formula & symmetry & case & theory & result \\
\hline
monoclinic AlGaP$_{2}$ & Cm, No. 8 & ε$_{biax}$ = +1.6% in the (001) plane, all other strains zero & DFT-PBEsol & energy relative to the unstrained cell 6.135 meV/atom; mean in-plane stress, positive in tension 3.042 GPa \\
monoclinic F$_{6}$LiNa$_{5}$ & C2/m, No. 12 & -0.5% [100] uniaxial strain & DFT-PBEsol & energy relative to the unstrained cell 0.074 meV/atom; uniaxial stress, positive in tension -0.414 GPa \\
V2NbN3 & P-6 & +2.25% biaxial strain in the (0001) plane & PET-OMAD-S (machine-learned potential) & energy relative to the unstrained cell 18.41 meV/atom; mean in-plane stress, positive in tension 13.00 GPa \\
2H-AgAlO$_{2}$ & - & +1.5% (0001) biaxial strain & DFT-PBEsol & energy relative to the unstrained cell 5.030 meV/atom; mean in-plane stress, positive in tension 5.106 GPa \\